Relaxed structures from a DFT study of Ru(acac)3 adsorbed on Al-terminated RuAl(100) precovered with 4.3 C2H5 per nm²

They can include metastable forms and reference structures, such as a clean host or a free molecule. Learned potentials proposed many of the starting structures, and made any amorphous part.

A slab (Al72C29H56O6Ru55), relaxed in rev-vdW-DF2 with the first 72 atoms held:
218
Lattice="12.6974 0 0 0 12.6974 0 0 0 32.5" pbc="T T F"
Al 0 0 6
Al 4.233 0 6
Al 8.465 0 6
Al 2.116 2.116 6
Al 6.349 2.116 6
Al 10.581 2.116 6
Al 0 4.233 6
Al 4.233 4.233 6
Al 8.465 4.233 6
Al 2.116 6.349 6
Al 6.349 6.349 6
Al 10.581 6.349 6
Al 0 8.465 6
Al 4.233 8.465 6
Al 8.465 8.465 6
Al 2.116 10.581 6
Al 6.349 10.581 6
Al 10.581 10.581 6
Ru 2.116 0 7.496
Ru 6.349 0 7.496
Ru 10.581 0 7.496
Ru 0 2.116 7.496
Ru 4.233 2.116 7.496
Ru 8.465 2.116 7.496
Ru 2.116 4.233 7.496
Ru 6.349 4.233 7.496
Ru 10.581 4.233 7.496
Ru 0 6.349 7.496
Ru 4.233 6.349 7.496
Ru 8.465 6.349 7.496
Ru 2.116 8.465 7.496
Ru 6.349 8.465 7.496
Ru 10.581 8.465 7.496
Ru 0 10.581 7.496
Ru 4.233 10.581 7.496
Ru 8.465 10.581 7.496
Al 0 0 8.993
Al 4.233 0 8.993
Al 8.465 0 8.993
Al 2.116 2.116 8.993
Al 6.349 2.116 8.993
Al 10.581 2.116 8.993
Al 0 4.233 8.993
Al 4.233 4.233 8.993
Al 8.465 4.233 8.993
Al 2.116 6.349 8.993
Al 6.349 6.349 8.993
Al 10.581 6.349 8.993
Al 0 8.465 8.993
Al 4.233 8.465 8.993
Al 8.465 8.465 8.993
Al 2.116 10.581 8.993
Al 6.349 10.581 8.993
Al 10.581 10.581 8.993
Ru 2.116 0 10.489
Ru 6.349 0 10.489
Ru 10.581 0 10.489
Ru 0 2.116 10.489
Ru 4.233 2.116 10.489
Ru 8.465 2.116 10.489
Ru 2.116 4.233 10.489
Ru 6.349 4.233 10.489
Ru 10.581 4.233 10.489
Ru 0 6.349 10.489
Ru 4.233 6.349 10.489
Ru 8.465 6.349 10.489
Ru 2.116 8.465 10.489
Ru 6.349 8.465 10.489
Ru 10.581 8.465 10.489
Ru 0 10.581 10.489
Ru 4.233 10.581 10.489
Ru 8.465 10.581 10.489
Al 4.227 0.001 11.959
Al 8.518 0.002 11.967
Al 2.103 2.113 11.951
Al 10.566 2.111 11.995
Al 6.35 2.158 11.966
Al 4.238 4.242 11.973
Al 8.45 4.216 11.977
Al 12.68 4.223 11.959
Al 6.353 6.35 11.996
Al 10.572 6.342 11.984
Al 2.116 6.351 11.953
Al 0.002 8.476 11.983
Al 4.243 8.454 11.976
Al 8.46 8.456 11.963
Al 2.113 10.584 11.951
Al 6.356 10.559 11.969
Al 10.605 10.596 11.996
Al 12.683 12.692 11.998
Ru 6.378 0.019 13.391
Ru 2.134 0.002 13.47
Ru 4.258 2.138 13.521
Ru 8.451 2.068 13.53
Ru 12.629 2.078 13.546
Ru 2.13 4.237 13.454
Ru 10.562 4.224 13.55
Ru 8.474 6.34 13.49
Ru 4.264 6.353 13.536
Ru 12.642 6.371 13.509
Ru 2.138 8.466 13.46
Ru 6.306 8.468 13.538
Ru 10.614 8.466 13.521
Ru 4.265 10.561 13.508
Ru 8.505 10.591 13.46
Ru 12.686 10.59 13.534
Ru 10.6 0.002 13.62
Ru 6.283 4.247 13.557
Al 2.107 2.117 14.698
Al 0.017 4.238 14.705
Al 2.102 6.355 14.712
Al 8.458 8.479 14.717
Al 2.131 10.582 14.721
Al 8.416 4.214 14.754
Al 4.309 12.691 14.804
Al 6.367 2.121 14.92
Al 6.392 10.61 14.892
Al 8.427 12.633 14.929
Al 10.463 2.099 15.048
Al 6.399 6.369 15.029
Al 0.05 8.478 14.997
Al 4.163 4.25 15.083
Al 10.524 6.391 15.103
Al 4.223 8.435 15.095
Al 10.656 10.582 15.082
Al 0.072 12.679 15.059
O 6.318 1.737 16.731
O 7.886 12.29 16.653
C 6.731 11.415 16.823
H 0.129 2.778 16.933
H 11.638 4.119 16.921
H 2.06 6.948 16.915
H 2.712 9.114 16.922
C 0.627 0.19 17.001
H 1.214 1.132 17.04
O 10.105 2.021 16.992
H 3.638 2.14 17.013
H 1.635 4.444 17.032
C 6.457 6.422 17.017
C 0.278 8.229 16.978
C 3.795 8.915 17.033
H 10.007 9.228 17.015
C 10.276 10.299 17.03
H 2.376 11.563 17.031
C 5.316 0.834 17.058
C 3.807 4.536 17.073
H 3.921 5.63 17.133
H 0.515 6.082 17.091
C 10.384 6.132 17.124
H 4.238 9.924 17.057
H 9.319 10.834 17.064
C 5.522 12.177 17.109
H 9.871 5.149 17.165
H 6.606 4.241 17.261
H 5.428 6.627 17.332
H 7.019 7.313 17.34
C 1.047 6.995 17.385
H 11.973 8.191 17.419
H 0.764 9.116 17.405
C 12.066 3.31 17.529
H 11.393 5.926 17.508
H 7.653 9.545 17.52
H 12.448 0.377 17.638
H 4.702 11.614 17.562
C 1.463 11.781 17.626
C 4.131 1.45 17.707
H 4.627 4.136 17.686
C 2.465 4.188 17.705
H 8.064 5.11 17.718
C 6.969 5.173 17.724
H 0.894 10.849 17.696
H 8.82 7.568 17.763
C 10.999 2.355 17.927
H 2.345 3.121 17.941
C 7.015 10.359 17.893
H 3.414 0.693 18.046
Ru 8.102 1.218 17.951
C 9.712 7.056 18.15
H 6.078 9.916 18.249
C 10.994 10.613 18.338
H 12.562 3.749 18.403
C 4.006 8.273 18.41
H 11.336 11.655 18.368
H 1.249 6.92 18.469
H 3.615 7.248 18.471
H 10.398 7.837 18.506
H 11.866 9.973 18.52
H 4.464 2.053 18.57
H 2.29 4.735 18.65
H 1.819 12.014 18.649
H 5.069 8.215 18.683
H 6.658 5.129 18.783
H 7.524 10.827 18.753
O 8.369 2.876 19.035
H 9.389 6.494 19.042
O 6.719 0.495 19.191
C 11.1 1.836 19.202
H 3.496 8.856 19.199
H 10.311 10.479 19.197
O 9.245 0.367 19.324
C 10.336 0.812 19.801
H 11.945 2.204 19.786
C 7.929 3.039 20.229
C 6.486 0.995 20.356
H 4.559 0.091 20.64
H 7.944 5.164 20.567
H 9.522 4.377 20.73
C 7.029 2.174 20.881
C 8.449 4.26 20.941
H 11.655 12.178 20.852
C 10.822 0.169 21.07
C 5.521 0.172 21.172
H 5.912 11.847 21.287
H 10.01 12.296 21.536
H 11.194 0.929 21.773
H 6.733 2.442 21.895
H 8.29 4.197 22.025
H 5.344 0.607 22.163

A slab (Al72C29H56O6Ru55), relaxed in rev-vdW-DF2 with the first 72 atoms held:
218
Lattice="12.6974 0 0 0 12.6974 0 0 0 32.5" pbc="T T F"
Al 0 0 6
Al 4.233 0 6
Al 8.465 0 6
Al 2.116 2.116 6
Al 6.349 2.116 6
Al 10.581 2.116 6
Al 0 4.233 6
Al 4.233 4.233 6
Al 8.465 4.233 6
Al 2.116 6.349 6
Al 6.349 6.349 6
Al 10.581 6.349 6
Al 0 8.465 6
Al 4.233 8.465 6
Al 8.465 8.465 6
Al 2.116 10.581 6
Al 6.349 10.581 6
Al 10.581 10.581 6
Ru 2.116 0 7.496
Ru 6.349 0 7.496
Ru 10.581 0 7.496
Ru 0 2.116 7.496
Ru 4.233 2.116 7.496
Ru 8.465 2.116 7.496
Ru 2.116 4.233 7.496
Ru 6.349 4.233 7.496
Ru 10.581 4.233 7.496
Ru 0 6.349 7.496
Ru 4.233 6.349 7.496
Ru 8.465 6.349 7.496
Ru 2.116 8.465 7.496
Ru 6.349 8.465 7.496
Ru 10.581 8.465 7.496
Ru 0 10.581 7.496
Ru 4.233 10.581 7.496
Ru 8.465 10.581 7.496
Al 0 0 8.993
Al 4.233 0 8.993
Al 8.465 0 8.993
Al 2.116 2.116 8.993
Al 6.349 2.116 8.993
Al 10.581 2.116 8.993
Al 0 4.233 8.993
Al 4.233 4.233 8.993
Al 8.465 4.233 8.993
Al 2.116 6.349 8.993
Al 6.349 6.349 8.993
Al 10.581 6.349 8.993
Al 0 8.465 8.993
Al 4.233 8.465 8.993
Al 8.465 8.465 8.993
Al 2.116 10.581 8.993
Al 6.349 10.581 8.993
Al 10.581 10.581 8.993
Ru 2.116 0 10.489
Ru 6.349 0 10.489
Ru 10.581 0 10.489
Ru 0 2.116 10.489
Ru 4.233 2.116 10.489
Ru 8.465 2.116 10.489
Ru 2.116 4.233 10.489
Ru 6.349 4.233 10.489
Ru 10.581 4.233 10.489
Ru 0 6.349 10.489
Ru 4.233 6.349 10.489
Ru 8.465 6.349 10.489
Ru 2.116 8.465 10.489
Ru 6.349 8.465 10.489
Ru 10.581 8.465 10.489
Ru 0 10.581 10.489
Ru 4.233 10.581 10.489
Ru 8.465 10.581 10.489
Al 4.218 0 11.956
Al 8.504 0.014 11.971
Al 2.106 2.11 11.962
Al 10.584 2.099 11.982
Al 6.364 2.153 11.967
Al 4.245 4.246 11.961
Al 8.467 4.221 11.977
Al 12.684 4.221 11.958
Al 2.128 6.349 11.97
Al 10.583 6.341 11.964
Al 6.326 6.365 11.989
Al 0.011 8.465 11.972
Al 4.225 8.479 11.992
Al 8.445 8.458 11.962
Al 2.117 10.566 11.971
Al 6.344 10.552 11.976
Al 10.585 10.602 11.977
Al 12.696 12.692 12.004
Ru 6.372 0.028 13.398
Ru 2.132 0 13.504
Ru 4.276 2.103 13.518
Ru 8.484 2.109 13.545
Ru 2.114 4.242 13.461
Ru 10.555 4.189 13.508
Ru 6.38 4.259 13.509
Ru 8.42 6.343 13.482
Ru 0.035 6.378 13.513
Ru 4.223 6.407 13.54
Ru 2.102 8.406 13.54
Ru 10.603 8.493 13.481
Ru 4.263 10.594 13.509
Ru 8.465 10.589 13.453
Ru 12.672 10.557 13.504
Ru 10.587 0 13.569
Ru 12.652 2.072 13.571
Ru 6.295 8.459 13.584
Al 2.125 2.131 14.731
Al 4.253 4.247 14.711
Al 12.678 4.24 14.705
Al 10.57 6.354 14.704
Al 8.465 8.47 14.734
Al 2.115 10.563 14.719
Al 6.425 2.144 14.915
Al 6.376 10.633 14.934
Al 4.312 12.694 14.855
Al 8.427 12.652 14.911
Al 10.513 2.066 15.048
Al 8.472 4.272 14.99
Al 10.557 10.597 15.011
Al 0.032 12.636 15.03
Al 2.138 6.263 15.075
Al 6.334 6.358 15.093
Al 12.651 8.45 15.069
Al 4.162 8.554 15.095
O 7.878 12.323 16.626
O 6.514 1.887 16.773
H 8.707 8.983 16.816
C 6.651 11.536 16.813
H 0.066 3.31 16.915
H 10.231 6.103 16.867
H 4.709 6.253 16.881
H 1.406 8.267 16.949
O 10.304 1.913 16.97
C 8.652 4.572 16.954
H 5.778 4.875 17.036
C 5.772 5.985 17.012
C 0.352 8.57 17.038
C 10.347 10.422 17.004
C 0.305 12.471 17.017
H 2.233 3.699 17.079
C 1.944 5.868 17.065
H 10.306 8.261 17.109
C 4.109 8.803 17.112
H 2.947 10.705 17.077
C 5.487 12.431 17.099
H 2.398 0.287 17.2
C 5.488 1.102 17.226
H 11.337 4.35 17.21
H 0.849 5.866 17.212
H 8.608 6.74 17.192
H 0.412 9.658 17.198
H 0.525 11.409 17.211
H 9.259 3.754 17.336
H 5.171 8.95 17.348
H 1.333 1.682 17.405
H 3.899 2.532 17.369
H 7.675 4.43 17.433
C 9.261 5.881 17.395
C 9.675 9.118 17.367
H 9.76 11.276 17.364
H 11.325 10.473 17.501
H 12.045 12.664 17.518
C 1.427 0.6 17.619
C 11.962 3.557 17.642
H 3.859 7.844 17.585
H 4.659 11.941 17.612
C 2.527 4.594 17.656
H 3.627 4.622 17.67
H 2.3 6.716 17.671
H 7.072 9.54 17.665
C 3.281 9.905 17.78
C 11.145 2.339 17.925
Ru 8.275 1.155 17.995
C 4.481 1.861 18.014
C 6.869 10.566 17.993
H 11.989 6.954 18.131
H 2.366 9.514 18.238
C 12.466 7.932 18.306
C 6.231 6.51 18.378
H 6.485 7.58 18.359
H 9.375 9.018 18.427
H 12.455 3.934 18.547
H 9.542 5.914 18.466
H 3.797 1.209 18.568
H 3.836 10.424 18.581
H 7.725 10.909 18.59
H 1.508 0.511 18.72
H 5.03 2.501 18.727
H 2.205 4.412 18.7
H 7.116 5.972 18.742
H 6 10.535 18.664
H 11.709 8.577 18.773
C 11.332 1.698 19.126
H 5.442 6.386 19.143
H 0.553 7.762 19.067
O 9.514 0.161 19.174
O 8.606 2.729 19.2
O 6.919 0.416 19.26
C 10.658 0.537 19.589
H 12.139 2.076 19.754
H 11.989 11.647 20.105
C 8.131 2.895 20.378
C 6.7 0.857 20.451
H 8.07 5.023 20.646
C 11.308 12.352 20.615
H 4.797 12.59 20.698
H 9.667 4.297 20.901
C 7.235 2.02 21.016
C 8.591 4.151 21.073
H 10.55 11.77 21.153
C 5.749 12.69 21.241
H 11.909 0.242 21.323
H 6.168 11.678 21.346
H 6.93 2.266 22.033
H 5.551 0.407 22.237
H 8.389 4.121 22.151

A slab (Al72C29H56O6Ru55), relaxed in rev-vdW-DF2 with the first 72 atoms held:
218
Lattice="12.6974 0 0 0 12.6974 0 0 0 32.5" pbc="T T F"
Al 0 0 6
Al 4.233 0 6
Al 8.465 0 6
Al 2.116 2.116 6
Al 6.349 2.116 6
Al 10.581 2.116 6
Al 0 4.233 6
Al 4.233 4.233 6
Al 8.465 4.233 6
Al 2.116 6.349 6
Al 6.349 6.349 6
Al 10.581 6.349 6
Al 0 8.465 6
Al 4.233 8.465 6
Al 8.465 8.465 6
Al 2.116 10.581 6
Al 6.349 10.581 6
Al 10.581 10.581 6
Ru 2.116 0 7.496
Ru 6.349 0 7.496
Ru 10.581 0 7.496
Ru 0 2.116 7.496
Ru 4.233 2.116 7.496
Ru 8.465 2.116 7.496
Ru 2.116 4.233 7.496
Ru 6.349 4.233 7.496
Ru 10.581 4.233 7.496
Ru 0 6.349 7.496
Ru 4.233 6.349 7.496
Ru 8.465 6.349 7.496
Ru 2.116 8.465 7.496
Ru 6.349 8.465 7.496
Ru 10.581 8.465 7.496
Ru 0 10.581 7.496
Ru 4.233 10.581 7.496
Ru 8.465 10.581 7.496
Al 0 0 8.993
Al 4.233 0 8.993
Al 8.465 0 8.993
Al 2.116 2.116 8.993
Al 6.349 2.116 8.993
Al 10.581 2.116 8.993
Al 0 4.233 8.993
Al 4.233 4.233 8.993
Al 8.465 4.233 8.993
Al 2.116 6.349 8.993
Al 6.349 6.349 8.993
Al 10.581 6.349 8.993
Al 0 8.465 8.993
Al 4.233 8.465 8.993
Al 8.465 8.465 8.993
Al 2.116 10.581 8.993
Al 6.349 10.581 8.993
Al 10.581 10.581 8.993
Ru 2.116 0 10.489
Ru 6.349 0 10.489
Ru 10.581 0 10.489
Ru 0 2.116 10.489
Ru 4.233 2.116 10.489
Ru 8.465 2.116 10.489
Ru 2.116 4.233 10.489
Ru 6.349 4.233 10.489
Ru 10.581 4.233 10.489
Ru 0 6.349 10.489
Ru 4.233 6.349 10.489
Ru 8.465 6.349 10.489
Ru 2.116 8.465 10.489
Ru 6.349 8.465 10.489
Ru 10.581 8.465 10.489
Ru 0 10.581 10.489
Ru 4.233 10.581 10.489
Ru 8.465 10.581 10.489
Al 0 0.01 11.949
Al 10.575 10.584 11.942
Al 8.454 0.007 11.972
Al 2.114 2.12 11.953
Al 6.331 2.119 11.977
Al 10.574 2.134 11.957
Al 8.474 4.226 11.967
Al 12.689 4.248 11.977
Al 4.244 4.261 11.986
Al 2.128 6.324 11.976
Al 6.344 6.354 12.007
Al 10.591 6.367 11.972
Al 8.441 8.444 11.977
Al 0.009 8.45 11.97
Al 4.227 8.461 11.972
Al 2.13 10.562 11.957
Al 6.361 10.576 11.977
Al 4.245 12.692 11.978
Ru 6.354 0 13.538
Ru 10.556 0.007 13.492
Ru 0.001 2.145 13.507
Ru 4.236 2.095 13.482
Ru 8.409 2.114 13.485
Ru 2.087 4.248 13.509
Ru 6.414 4.249 13.52
Ru 10.57 4.306 13.506
Ru 2.13 8.38 13.511
Ru 6.28 8.452 13.546
Ru 10.598 8.461 13.485
Ru 0 10.571 13.468
Ru 4.283 10.572 13.484
Ru 8.447 10.609 13.478
Ru 2.139 12.694 13.494
Ru 8.485 6.281 13.554
Ru 0.023 6.354 13.568
Ru 4.225 6.421 13.608
Al 10.544 2.151 14.695
Al 4.253 4.234 14.726
Al 8.447 8.464 14.711
Al 2.143 10.54 14.697
Al 10.554 10.571 14.736
Al 0 12.693 14.71
Al 2.137 2.137 14.768
Al 12.638 4.239 14.947
Al 0.028 8.486 14.905
Al 8.456 0.01 15.035
Al 6.29 2.123 15.001
Al 10.608 6.446 14.983
Al 6.391 10.577 15.012
Al 4.249 12.675 15.015
Al 8.528 4.127 15.119
Al 2.119 6.237 15.074
Al 6.37 6.36 15.063
Al 4.167 8.567 15.156
O 0.156 8.794 16.655
H 2.751 9.994 16.686
H 9.961 2.842 16.768
O 12.499 4.21 16.794
O 10.849 6.717 16.812
H 4.659 4.155 16.925
O 2.04 6.033 16.877
H 8.028 8.563 16.914
C 8.589 0.252 17.027
H 12.453 1.41 16.961
C 6.103 2.488 16.968
C 9.334 3.748 16.994
H 10.098 4.54 17.035
C 6.763 6.08 17.004
H 2.47 8.311 17.008
C 3.289 9.046 16.984
C 6.588 10.214 16.981
C 4.08 12.498 17.008
H 8.451 1.338 17.119
H 6.704 4.987 17.124
H 7.838 6.299 17.125
H 8.774 10.171 17.09
H 10.762 0.215 17.233
H 3.934 2.558 17.228
H 6.95 3.135 17.217
H 5.768 9.531 17.236
H 4.272 11.436 17.205
H 1.925 12.265 17.23
H 12.639 11.43 17.271
H 2.468 1.232 17.378
C 4.827 3.164 17.423
C 7.901 9.573 17.381
H 4.898 0.338 17.506
C 0.574 3.327 17.533
H 7.714 12.509 17.528
C 2.745 0.19 17.62
H 6.264 1.57 17.552
C 12.106 9.374 17.578
H 6.42 11.124 17.575
H 9.974 11.463 17.842
C 9.864 12.555 17.76
C 12.637 2.024 17.86
Ru 0.001 6.073 17.927
H 4.872 6.679 17.881
C 10.649 7.379 17.956
C 1.694 3.833 18.077
C 1.891 5.318 18.087
C 5.946 6.739 18.105
C 11.018 8.755 18.133
C 12.623 10.681 18.084
H 6.185 7.805 18.209
H 11.654 2.232 18.312
C 8.817 3.544 18.427
C 3.699 9.286 18.443
H 0.97 10.542 18.405
H 4.83 3.42 18.5
H 7.988 9.372 18.466
H 0.547 1.446 18.567
H 8.344 2.565 18.58
H 4.381 10.134 18.583
H 2.723 0.105 18.724
H 2.298 3.219 18.748
H 8.072 4.305 18.71
H 8.657 7.203 18.747
H 9.913 0.261 18.79
H 9.641 5.732 18.907
C 9.67 6.82 18.947
H 4.193 8.407 18.875
H 12.029 11.081 18.915
H 10.545 9.258 18.979
H 9.654 3.614 19.144
H 3.798 5.273 19.107
H 6.102 6.274 19.098
H 2.803 9.482 19.054
C 2.811 5.751 19.202
H 2.94 6.836 19.212
O 0.604 7.548 19.15
O 11.9 4.995 19.409
H 9.949 7.134 19.963
H 2.381 5.438 20.166
C 0.431 7.522 20.428
C 11.971 5.305 20.656
H 0.705 9.64 20.687
H 2.116 8.661 21.119
C 12.505 6.501 21.162
C 1.016 8.7 21.165
H 11.795 3.275 21.328
H 10.308 4.225 21.483
C 11.404 4.269 21.592
H 12.475 6.63 22.244
H 0.709 8.712 22.218
H 11.643 4.489 22.639

A slab (Al72C29H56O6Ru55), relaxed in rev-vdW-DF2 with the first 72 atoms held:
218
Lattice="12.6974 0 0 0 12.6974 0 0 0 32.5" pbc="T T F"
Al 0 0 6
Al 4.233 0 6
Al 8.465 0 6
Al 2.116 2.116 6
Al 6.349 2.116 6
Al 10.581 2.116 6
Al 0 4.233 6
Al 4.233 4.233 6
Al 8.465 4.233 6
Al 2.116 6.349 6
Al 6.349 6.349 6
Al 10.581 6.349 6
Al 0 8.465 6
Al 4.233 8.465 6
Al 8.465 8.465 6
Al 2.116 10.581 6
Al 6.349 10.581 6
Al 10.581 10.581 6
Ru 2.116 0 7.496
Ru 6.349 0 7.496
Ru 10.581 0 7.496
Ru 0 2.116 7.496
Ru 4.233 2.116 7.496
Ru 8.465 2.116 7.496
Ru 2.116 4.233 7.496
Ru 6.349 4.233 7.496
Ru 10.581 4.233 7.496
Ru 0 6.349 7.496
Ru 4.233 6.349 7.496
Ru 8.465 6.349 7.496
Ru 2.116 8.465 7.496
Ru 6.349 8.465 7.496
Ru 10.581 8.465 7.496
Ru 0 10.581 7.496
Ru 4.233 10.581 7.496
Ru 8.465 10.581 7.496
Al 0 0 8.993
Al 4.233 0 8.993
Al 8.465 0 8.993
Al 2.116 2.116 8.993
Al 6.349 2.116 8.993
Al 10.581 2.116 8.993
Al 0 4.233 8.993
Al 4.233 4.233 8.993
Al 8.465 4.233 8.993
Al 2.116 6.349 8.993
Al 6.349 6.349 8.993
Al 10.581 6.349 8.993
Al 0 8.465 8.993
Al 4.233 8.465 8.993
Al 8.465 8.465 8.993
Al 2.116 10.581 8.993
Al 6.349 10.581 8.993
Al 10.581 10.581 8.993
Ru 2.116 0 10.489
Ru 6.349 0 10.489
Ru 10.581 0 10.489
Ru 0 2.116 10.489
Ru 4.233 2.116 10.489
Ru 8.465 2.116 10.489
Ru 2.116 4.233 10.489
Ru 6.349 4.233 10.489
Ru 10.581 4.233 10.489
Ru 0 6.349 10.489
Ru 4.233 6.349 10.489
Ru 8.465 6.349 10.489
Ru 2.116 8.465 10.489
Ru 6.349 8.465 10.489
Ru 10.581 8.465 10.489
Ru 0 10.581 10.489
Ru 4.233 10.581 10.489
Ru 8.465 10.581 10.489
Al 10.585 2.126 11.942
Al 6.348 6.348 11.948
Al 4.23 0.016 12.003
Al 2.136 2.084 11.972
Al 6.33 2.109 11.976
Al 0.003 4.227 11.964
Al 4.249 4.223 11.953
Al 8.47 4.242 11.952
Al 2.098 6.373 11.971
Al 10.583 6.362 11.969
Al 4.219 8.479 11.968
Al 8.482 8.479 11.984
Al 12.682 8.454 12.004
Al 2.118 10.594 12
Al 6.34 10.609 11.966
Al 10.59 10.554 11.973
Al 0.02 12.666 11.99
Al 8.451 12.679 11.985
Ru 2.137 4.219 13.405
Ru 0.022 2.077 13.47
Ru 8.455 2.097 13.454
Ru 6.327 4.219 13.481
Ru 10.627 4.276 13.491
Ru 4.215 6.319 13.51
Ru 12.663 6.32 13.536
Ru 8.482 6.377 13.498
Ru 2.087 8.466 13.525
Ru 6.358 8.47 13.471
Ru 0.028 10.555 13.533
Ru 4.203 10.649 13.543
Ru 8.467 10.586 13.522
Ru 10.598 12.69 13.469
Ru 2.105 0.021 13.584
Ru 6.349 0.062 13.57
Ru 4.237 2.129 13.555
Ru 10.572 8.411 13.57
Al 10.584 2.14 14.688
Al 8.474 4.226 14.69
Al 6.359 6.329 14.726
Al 4.229 8.476 14.72
Al 6.341 10.606 14.719
Al 2.093 6.294 14.834
Al 10.597 10.555 14.752
Al 2.09 2.167 14.919
Al 0.067 4.185 14.927
Al 4.218 4.202 14.935
Al 8.518 0.031 15.012
Al 6.41 2.174 15.029
Al 0.005 8.408 15.048
Al 8.425 8.475 15.044
Al 2.109 10.595 15.028
Al 4.228 0.124 15.052
Al 10.507 6.351 15.105
Al 12.65 12.612 15.092
O 1.787 2.709 16.637
O 3.912 4.232 16.781
H 8.144 4.274 16.764
H 6.21 6.956 16.78
H 12.2 1.34 16.948
C 0.903 3.851 16.852
H 10.161 4.68 16.911
C 8.938 0.097 17
O 4.226 0.505 16.991
C 6.709 2.63 16.969
H 11.666 5.489 16.997
C 10.581 5.694 17.023
C 7.93 8.287 17.014
C 2.215 10.572 17.023
H 5.702 10.75 16.988
C 0.002 0.359 17.058
H 9.876 0.679 17.093
H 7.744 6.113 17.149
C 12.687 8.232 17.054
H 10.019 10.916 17.13
H 6.652 12.26 17.07
H 1.064 0.637 17.153
H 8.903 2.712 17.186
H 5.884 3.301 17.247
C 1.683 5.067 17.166
C 3.046 5.225 17.195
H 2.883 8.525 17.156
C 8.003 3.324 17.344
H 12.389 7.207 17.298
H 7.29 9.147 17.274
H 4.203 9.679 17.294
H 4.377 6.923 17.418
C 7.165 7.021 17.36
H 10.688 8.954 17.449
H 11.903 10.237 17.367
H 1.202 10.403 17.402
H 8.305 10.75 17.426
H 2.486 11.579 17.361
H 1.004 8.352 17.455
H 8.195 0.654 17.588
H 6.578 1.75 17.611
H 11.65 3.142 17.647
H 1.121 5.872 17.648
C 3.149 9.51 17.572
C 9.155 11.416 17.599
C 5.946 11.63 17.623
H 8.811 8.363 17.67
C 11.726 9.207 17.712
C 4.712 12.394 17.944
Ru 3.329 2.44 18.013
C 12.626 3.51 18
C 3.712 6.282 18.012
H 8.031 3.689 18.389
C 10.249 6.179 18.437
H 6.824 6.959 18.41
C 12.281 12.492 18.414
H 2.981 6.912 18.533
H 6.422 11.239 18.53
H 11.226 12.208 18.468
H 0.385 2.734 18.628
H 12.439 4.381 18.643
H 9.169 6.246 18.62
H 10.679 7.162 18.666
H 3.132 9.402 18.674
H 9.361 11.415 18.685
H 0.178 11.613 18.699
H 4.339 5.77 18.762
H 11.783 9.235 18.817
H 12.45 0.553 19.2
O 2.452 1.155 19.245
O 4.927 2.239 19.209
H 10.644 5.474 19.192
C 4.141 12.184 19.177
O 2.495 3.745 19.275
C 2.96 0.077 19.692
H 4.608 11.417 19.796
C 5.072 2.745 20.377
C 2.93 4.016 20.456
H 1.788 11.172 20.516
H 7.207 2.88 20.553
H 1.81 5.836 20.685
C 2.249 12.119 20.842
H 6.536 1.298 20.976
C 4.14 3.585 21.013
C 6.365 2.382 21.06
H 1.466 0.083 21.23
C 2.003 4.907 21.244
H 1.032 4.405 21.376
H 2.964 11.877 21.644
H 4.376 3.925 22.02
H 6.371 2.674 22.117
H 2.414 5.159 22.229
